At the transition-state theory on optB88-vdW//r2SCAN+rVV10 (no better than guessing on published processes) level, the initial uptake of bis(2,4-dimethylpentadienyl)ruthenium with no inhibitor on bare cubic TaN(100), distorted versus amorphous SiO2 with 4.1 OH per nm² (precursor at 10 Pa) (remark: r2SCAN+rVV10 missed its lab check on sticking probabilities; first steps on ideal surfaces, not a film's selectivity; one patch of a glass that a learned potential made; the slab has a lower form; this approach missed its lab check on selectivity; uptake on SiO2 is rough; uptake on TaN(100) may be too high) shows a log₁₀ of the uptake selectivity ratio, TaN(100) over SiO<sub>2</sub>, at 250 °C of 4.6 and a log₁₀ of the uptake selectivity ratio, TaN(100) over SiO<sub>2</sub>, at 350 °C of 4.3.